DFT results

an unsupported (011) nanosheet comprising 8 cationic layers of orthorhombic Pbcn-ZrO2 (indexed on a 5.0 × 5.6 × 5.2 Å cell, bare) was studied in r2SCAN+rVV10 (remark: not checked against measurements; the Pbcn crystal isn't quite a minimum; it may have no barrier to the lower form; only metastable), where its surface stress along the cell's 5.03 Å edge (positive if tensile) equals -1.84 N/m, its surface stress perpendicular to the cell's 5.03 Å edge (positive if tensile) equals -1.56 N/m and its magnitude of the shear surface stress along the cell's 5.03 Å edge equals 1.51 N/m.